Simulation summary

Q: What does harmonic transition-state theory on rev-vdW-DF2 give for iPr-amd* + NH3* → HiPr-amd* + NH2* on the Co(0001) surface (HiPr-amd: N,N'-diisopropylacetamidine, iPr-amd: N,N'-diisopropylacetamidinate) (remark: this method missed its lab check on barriers)?
A: The lg(kf/s⁻¹) at 200 °C, site-normalised, unit coverages is 2.5, the lg(kf/s⁻¹) at 300 °C, site-normalised, unit coverages is 4.1, the lg(kf/s⁻¹) at 400 °C, site-normalised, unit coverages is 5.2 and the base-10 logarithm of the per-site reverse rate constant in s⁻¹ at 300 °C and unit coverages is 8.1.

Q: What does harmonic transition-state theory on rev-vdW-DF2 give for the reaction Al(CH3CH(CH2)CH3)F* → Al(CH3CH(CH2)CH3)* + F* on Al/Co-terminated CoAl(110) (remark: this method missed its lab check on barriers)?
A: The log10 k_fwd (s⁻¹) at 200 °C is 6.3, the log10 k_fwd (s⁻¹) at 300 °C is 7.4, the log10 k_fwd (s⁻¹) at 400 °C is 8.2 and the base-10 logarithm of the per-site reverse rate constant in s⁻¹ at 300 °C and unit coverages is 12.1.